First-principles data

crystal & symmetry & theory & remark & result \\
\hline
monoclinic MoZn & P21/m & AM05 & - & density of electronic states g(E) within roughly 0.2 eV on either side of the Fermi level 0.447 states/eV per atom; average electron speed at the Fermi level 4.217 10⁵ m/s \\
CrGa & P213 & PBEsol+SOC & not the ground state; doubtful & density of electronic states g(E) within roughly 0.2 eV on either side of the Fermi level 1.037 states/eV per atom \\
cubic IrPt7 & Fm-3m & r2SCAN+SOC & - & density of electronic states g(E) within roughly 0.2 eV on either side of the Fermi level 1.444 states/eV per atom \\
HfMoS3Te & P3m1 & BEEF-vdW & - & density of electronic states g(E) within roughly 0.2 eV on either side of the Fermi level 0.603 states/eV per atom \\